Calculated properties

[r²SCAN0] hexagonal V2SiN2S2 (space group P-6m2), O dopant on a N site (3-fold site), at a (0001) biaxial strain of -2.4% (ordered structure's axes), site fraction 1/8 (remark: doubtful): net spin moment of the cell = 0.000 μB, largest spin moment on one atom = 0.000 μB
[PBE] tetragonal BaCaTi2O6 (space group P4mm), neutral O vacancy (site 3 of 4), 30 atoms per supercell (remark: doubtful): net spin moment of the cell = 0.161 μB, largest spin moment on one atom = 0.064 μB
[r²SCAN] rhombohedral AlInN2 (space group R3m), neutral In vacancy, 28 atoms per supercell: net spin moment of the cell = 3 μB, largest spin moment on one atom = 0.593 μB
[LDA] tetragonal strontium titanate, neutral Sr vacancy, 30 atoms per supercell (remark: doubtful): net spin moment of the cell = 0.457 μB, largest spin moment on one atom = 0.039 μB
[RPBE] orthorhombic Ba2ScTaO6 (space group Amm2), P dopant on an O site (next to 2 Ta), 8.33% P doping: net spin moment of the cell = 0.938 μB, largest spin moment on one atom = 0.306 μB
[LDA] orthorhombic CrGaS2Br2 (space group Pmm2), Hg dopant on a Ga site, 25% Hg doping: net spin moment of the cell = 11 μB, largest spin moment on one atom = 3.075 μB
[rev-vdW-DF2] orthorhombic BN (boron nitride) (space group Fmm2), neutral N vacancy, 24 atoms per supercell (remark: doubtful: the moment doesn't fit the electron count, so bands are partly filled on this k-mesh): net spin moment of the cell = 0.725 μB, largest spin moment on one atom = 0.069 μB
[WC] Ga3AlN4 (space group P3m1), neutral Ga vacancy (site 3 of 3), 32-atom cell (remark: doubtful: the moment doesn't fit the electron count, so bands are partly filled on this k-mesh): net spin moment of the cell = 2.707 μB, largest spin moment on one atom = 0.560 μB
[LAK] trigonal SnGe5 (space group P3m1), Mn dopant on a Sn site, site fraction 1/4: net spin moment of the cell = 3.656 μB, largest spin moment on one atom = 3.851 μB
[r²SCAN+D3(BJ)] scheelite-type hafnium germanate, neutral Ge vacancy, 24 atoms per supercell: net spin moment of the cell = 4 μB, largest spin moment on one atom = 0.729 μB
[PBE+D3(BJ)] monoclinic W4SSe7 (space group Pm), Bi dopant on a Se site (site 6 of 7), 7.14% Bi doping (remark: doubtful: the moment doesn't fit the electron count, so bands are partly filled on this k-mesh): net spin moment of the cell = 0.757 μB, largest spin moment on one atom = 0.104 μB
[mBJ] stishovite (silica) (space group P42/mnm), N dopant on an O site, 25% N doping: net spin moment of the cell = 1 μB, largest spin moment on one atom = 0.644 μB
[LDA] hexagonal RbPb2PBr2 (space group P-6m2), Se dopant on a Br site, 12.5% Se doping (remark: doubtful: the moment doesn't fit the electron count, so bands are partly filled on this k-mesh): net spin moment of the cell = 0.663 μB, largest spin moment on one atom = 0.137 μB
[AM05] monoclinic Ge3Si3N8 (space group Pm), Al dopant on a Ge site (site 3 of 3), 16.7% Al doping (remark: doubtful: the moment doesn't fit the electron count, so bands are partly filled on this k-mesh): net spin moment of the cell = 0.750 μB, largest spin moment on one atom = 0.160 μB
[revPBE+D3(BJ)] rhombohedral Sn3SiO8 (space group R-3), N dopant on an O site (next to 3 Sn), site fraction 1/16: net spin moment of the cell = 1 μB, largest spin moment on one atom = 0.857 μB
[LDA] tetragonal lanthanum vanadate (space group I41/amd), Zr dopant on a vanadium site, site fraction 1/6 (remark: doubtful): net spin moment of the cell = 1 μB